Simulation summary

MgMnV(PO4)2F2 (P-1); r2SCAN+U; distance to the next valence band of its spin: 0.97 eV
RbGdHgS3 (Cmcm); r2SCAN+rVV10; distance to the next valence band of its spin: 0.00 eV
PbCd2NpO6 (R3); r²SCAN; distance to the next valence band of its spin: 0.01 eV
Mn3O4F2 (P-1); r2SCAN+U; distance to the next valence band of its spin: 0.02 eV